Relaxed structures from a DFT study of the ligand transfer F* + Hacac → acac* + HF, which hands acac to a top Zr atom (originally bonded to 5 F and 3 O) on fluorinated monoclinic ZrO2(-111), with 18.0 F per nm²

They can include metastable forms and reference structures, such as a clean host or a free molecule. Learned potentials proposed many of the starting structures, and made any amorphous part.

A slab (C5F48H8O50Zr36), relaxed in r2SCAN+rVV10 with the first 48 atoms held:
147
Lattice="11.9703 0 0 -4.9808 11.1149 0 0 0 27.5" pbc="T T F"
F 9.416 1.998 6.005
F 3.769 5.708 6.004
F -1.879 9.416 6
F 6.556 1.361 6.582
F 0.907 5.067 6.582
F 7.224 8.771 6.582
F 2.499 2.951 6.812
F 8.819 6.657 6.812
F 3.168 10.36 6.813
F -0.054 2.424 6.918
F 6.268 6.127 6.92
F 0.618 9.832 6.919
F 1.662 0.015 7.116
F 7.983 3.722 7.116
F 2.332 7.427 7.116
F 10.669 0.321 7.457
F 5.018 4.027 7.456
F -0.633 7.733 7.457
Zr 9.733 2.516 7.792
Zr 4.082 6.221 7.793
Zr -1.568 9.925 7.79
O 4.276 0.652 7.855
O -1.375 4.358 7.854
O 4.945 8.062 7.856
Zr 6.382 0.217 8.083
Zr 0.73 3.923 8.081
Zr 7.05 7.628 8.082
Zr 3.832 2.529 8.253
Zr -1.818 6.235 8.253
Zr 4.502 9.94 8.254
F 8.421 0.907 8.529
F 2.77 4.612 8.528
F -2.88 8.319 8.529
Zr 0.496 0.382 8.725
Zr 6.815 4.087 8.724
Zr 1.165 7.793 8.724
F 1.828 2.098 8.913
F 8.149 5.802 8.914
F 2.499 9.507 8.915
O 5.924 2.207 8.965
O 0.273 5.912 8.964
O 6.593 9.617 8.966
O -0.662 2.122 9.224
O 5.658 5.827 9.225
O 0.008 9.533 9.225
O 8.57 3.279 9.473
O 2.92 6.984 9.473
O -2.73 10.69 9.473
O 3.86 2.973 10.192
O -1.805 6.652 10.224
O 4.521 10.358 10.206
O 6.653 0.256 10.526
O 1.003 3.965 10.538
O 7.349 7.65 10.56
O 0.222 0.265 10.84
O 6.546 3.998 10.847
O 0.894 7.707 10.842
Zr 5.53 2.035 11.165
Zr -0.105 5.743 11.172
Zr 6.223 9.433 11.163
O 4.226 0.46 11.271
Zr -0.285 2.363 11.305
O -1.394 4.16 11.35
O 4.921 7.882 11.32
Zr 0.383 9.789 11.323
Zr 6.061 6.08 11.359
O 9.7 1.736 11.504
Zr 8.602 3.537 11.527
Zr 2.968 7.26 11.529
Zr -2.688 10.931 11.52
O 4.092 5.46 11.55
O -1.581 9.136 11.559
Zr 8.448 0.174 11.748
Zr 2.812 3.884 11.737
Zr -2.835 7.535 11.825
O 1.765 1.892 11.982
O 2.443 9.335 12.017
O 8.124 5.574 12.083
O 7.303 1.962 12.392
O 1.705 5.702 12.384
O -3.975 9.34 12.443
O 4.431 2.885 12.715
O -1.151 6.63 12.75
O 5.188 10.376 12.719
O -0.34 2.437 13.377
O 6.176 6.469 13.394
O 0.449 10.193 13.38
O 2.586 0.061 13.648
O 8.939 3.684 13.652
O 3.256 7.536 13.667
O 2.314 3.666 13.811
O 8.061 0.02 13.914
O -3.215 7.314 14.023
Zr 1.47 1.802 14.061
F 6.378 3.808 14.06
F 0.824 7.562 14.05
Zr 2.151 9.287 14.104
F -0.033 4.864 14.249
Zr 7.804 5.458 14.206
F 0.182 0.04 14.365
F 5.512 1.418 14.544
O 4.141 5.351 14.546
F 6.203 8.819 14.529
Zr 2.055 5.674 14.638
Zr -3.577 9.34 14.647
Zr 7.621 2.049 14.659
O -1.518 8.982 14.681
Zr 4.328 3.418 14.775
Zr -1.084 7.067 14.822
Zr 5.09 10.809 14.755
O 9.654 1.616 15.073
Zr -1.379 3.386 15.054
Zr 4.923 7.153 15.099
Zr -0.752 10.843 15.108
F -2.256 5.421 15.345
F 3.181 1.769 15.413
F 3.856 9.262 15.438
F 0.445 2.422 15.727
F 0.973 9.578 15.743
F 6.587 5.923 15.757
F 8.085 3.661 15.878
F 0.523 6.244 16.003
F 2.917 6.973 16.02
F -2.772 10.663 16.023
F 2.553 4.312 16.096
F 7.355 1.034 16.265
F 7.993 8.393 16.292
F 5.364 3.278 16.383
F 5.902 10.603 16.48
F 4.564 0.127 16.933
F -1.32 3.706 16.938
O -1.443 7.553 16.872
F 5.234 7.616 16.911
H 8.526 7.021 17.362
O 8.292 6.178 17.806
H 1.091 7.724 17.809
C -0.977 7.321 18.049
H 0.123 9.107 18.281
C 0.264 8.036 18.449
H 8.65 3.767 18.736
C 9.167 5.787 18.691
C -1.591 6.417 18.921
C 8.724 4.596 19.446
H 0.52 7.853 19.489
H -1.044 6.131 19.807
H 7.724 4.758 19.852
H 9.423 4.331 20.234

A slab (C5F48H8O50Zr36), relaxed in r2SCAN+rVV10 with the first 48 atoms held:
147
Lattice="11.9703 0 0 -4.9808 11.1149 0 0 0 27.5" pbc="T T F"
F 9.416 1.998 6.005
F 3.769 5.708 6.004
F -1.879 9.416 6
F 6.556 1.361 6.582
F 0.907 5.067 6.582
F 7.224 8.771 6.582
F 2.499 2.951 6.812
F 8.819 6.657 6.812
F 3.168 10.36 6.813
F -0.054 2.424 6.918
F 6.268 6.127 6.92
F 0.618 9.832 6.919
F 1.662 0.015 7.116
F 7.983 3.722 7.116
F 2.332 7.427 7.116
F 10.669 0.321 7.457
F 5.018 4.027 7.456
F -0.633 7.733 7.457
Zr 9.733 2.516 7.792
Zr 4.082 6.221 7.793
Zr -1.568 9.925 7.79
O 4.276 0.652 7.855
O -1.375 4.358 7.854
O 4.945 8.062 7.856
Zr 6.382 0.217 8.083
Zr 0.73 3.923 8.081
Zr 7.05 7.628 8.082
Zr 3.832 2.529 8.253
Zr -1.818 6.235 8.253
Zr 4.502 9.94 8.254
F 8.421 0.907 8.529
F 2.77 4.612 8.528
F -2.88 8.319 8.529
Zr 0.496 0.382 8.725
Zr 6.815 4.087 8.724
Zr 1.165 7.793 8.724
F 1.828 2.098 8.913
F 8.149 5.802 8.914
F 2.499 9.507 8.915
O 5.924 2.207 8.965
O 0.273 5.912 8.964
O 6.593 9.617 8.966
O -0.662 2.122 9.224
O 5.658 5.827 9.225
O 0.008 9.533 9.225
O 8.57 3.279 9.473
O 2.92 6.984 9.473
O -2.73 10.69 9.473
O 3.853 2.954 10.204
O -1.793 6.676 10.19
O 4.517 10.37 10.22
O 1.009 3.948 10.515
O 7.316 7.664 10.52
O 6.674 0.249 10.555
O 0.222 0.291 10.845
O 6.547 3.982 10.841
O 0.895 7.7 10.841
Zr -0.089 5.724 11.125
Zr 5.549 2.025 11.153
Zr 6.207 9.447 11.175
O 4.248 0.466 11.31
Zr -0.282 2.368 11.325
O -1.409 4.171 11.286
Zr 6.031 6.069 11.316
O 4.92 7.867 11.336
Zr 0.402 9.785 11.349
Zr 8.615 3.541 11.523
O 4.059 5.44 11.524
Zr 2.951 7.239 11.539
Zr -2.689 10.948 11.538
O 9.718 1.741 11.553
O -1.566 9.149 11.57
Zr -2.872 7.589 11.724
Zr 8.464 0.149 11.809
Zr 2.794 3.878 11.762
O 1.787 1.905 12.023
O 8.085 5.618 12.005
O 2.458 9.3 12.056
O 7.329 1.955 12.427
O 1.662 5.657 12.38
O -3.967 9.377 12.376
O 4.51 2.96 12.709
O -1.188 6.612 12.67
O 5.143 10.327 12.756
O -0.226 2.702 13.374
O 6.01 6.22 13.392
O 0.464 10.124 13.4
O 8.926 3.812 13.649
O 3.299 7.429 13.65
O 2.626 0.078 13.669
O 2.394 3.703 13.911
O -3.261 7.378 13.854
F 0.157 0.122 14.002
F 0.797 7.529 13.95
O 3.069 11.054 13.989
Zr 1.493 1.833 14.11
Zr 7.795 5.536 14.109
Zr 2.174 9.199 14.159
F 6.49 3.758 14.269
F 6.275 8.596 14.329
F -0.122 5.007 14.368
F 5.529 1.388 14.497
Zr 7.69 1.955 14.645
Zr -1.201 7.058 14.622
O 9.743 1.585 14.67
Zr 4.419 3.387 14.733
Zr -3.637 9.363 14.733
Zr 1.929 5.725 14.751
O -1.525 8.969 14.848
Zr 5.223 10.793 14.822
O 3.994 5.302 15.042
Zr -1.42 3.414 15.078
Zr 4.902 7.095 15.084
Zr -0.73 10.827 15.116
F 3.205 1.845 15.441
F -2.388 5.537 15.424
F 4.03 9.169 15.354
F 0.281 2.119 15.73
F 6.696 6.003 15.755
F 0.989 9.606 15.75
F 2.611 7.263 15.937
F 8.504 3.308 15.997
F 6.784 10.11 16.025
F -2.782 10.759 16.023
F 0.106 6.682 16.085
F -3.576 8.127 16.225
F 7.297 1.002 16.28
F 1.739 4.572 16.267
F 5.318 3.181 16.42
F 4.579 0.188 16.921
O 9.772 0.192 16.882
F -1.068 3.845 16.896
F 5.095 7.513 16.938
H 2.852 10.706 17.369
H 0.346 0.441 17.823
O 2.617 9.88 17.841
C 5.274 11.106 18.055
H -0.658 1.81 18.255
C 11.475 0.747 18.448
C 3.502 9.529 18.735
H 3.062 7.493 18.829
C 4.698 10.193 18.945
H -0.244 0.592 19.494
C 3.09 8.344 19.517
H 5.259 9.935 19.831
H 2.079 8.478 19.904
H 3.786 8.127 20.322
